Calculated properties

According to AM05, C2N3Nb4W [P-6m2, #187] has a mean density of states in a window of roughly ±0.2 eV centred on EF of 0.344 states/eV per atom.
According to r2SCAN, AlCaGa3 [I-4m2, #119] has a mean density of states in a window of roughly ±0.2 eV centred on EF of 0.229 states/eV per atom, an orientationally averaged unscreened plasma frequency of 4.931 eV, a bare in-plane plasma frequency ωp,ab of 5.638 eV, a Drude plasma energy ħω_p along the c axis of 3.061 eV, a direction-averaged ρλ of 19.32 10⁻¹⁶ Ω m² and a (ρλ)_ab of 15.32 10⁻¹⁶ Ω m².
According to HSE06, Pt3Ru2 [R-3m, #166] (+1.6% biaxial strain in the (0001) plane) has a mean density of states in a window of roughly ±0.2 eV centred on EF of 0.845 states/eV per atom, a strain energy of 13.04 meV/atom and a mean biaxial stress (tension positive) of 8.898 GPa.
At the r2SCAN level, MoSi2V3 [Fmm2, #42] (on the lattice of Ta3MoSi2) shows a mean density of states in a window of roughly ±0.2 eV centred on EF of 1.071 states/eV per atom, an orientationally averaged unscreened plasma frequency of 2.886 eV and a direction-averaged ρλ of 13.38 10⁻¹⁶ Ω m².
According to HISS, PSc2Sn [Cmcm, #63] has a mean density of states in a window of roughly ±0.2 eV centred on EF of 0.266 states/eV per atom.
According to LDA, 1T-palladium diselenide [P-3m1, #164] (+2% uniaxial strain along [0001]) has a mean density of states in a window of roughly ±0.2 eV centred on EF of 0.410 states/eV per atom, a mean carrier speed at the Fermi energy of 5.880 10⁵ m/s, a strain energy of 1.595 meV/atom and an applied uniaxial stress (σ > 0 for tension) of 1.330 GPa.
At the PBEsol level, C4Mo3Zr3 [C2, #5] shows a mean density of states in a window of roughly ±0.2 eV centred on EF of 0.535 states/eV per atom, a G_VRH of 119.6 GPa, a VRH-averaged elastic modulus E of 308.4 GPa, a Poisson's ratio (Hill) of 0.289, a longitudinal wave speed cL in a polycrystal of 7.206 km s⁻¹ and a shear sound speed (polycrystalline) of 3.926 km s⁻¹.
At the AM05 level, AlCr [Pm-3m, #221] (remark: not the ground state) shows a mean density of states in a window of roughly ±0.2 eV centred on EF of 0.545 states/eV per atom, a mean carrier speed at the Fermi energy of 3.552 10⁵ m/s, an electron spin polarization in an energy window around EF of -21.42 % and a maximum spin magnetic moment on a single atom of 2.456 μB.